First-principles data

Zn(C2H5)2 adsorbed on Mo(110) with an Zn precoverage of 14.3 nm⁻², 1.12 nm² cell by rev-vdW-DF2 => shortest adsorbate-surface Zn-Zn bond length 2.56 Å, length of the Zn–C bond in the adsorbed state 2.03 Å, C–C bond length in the adsorbate 1.53 Å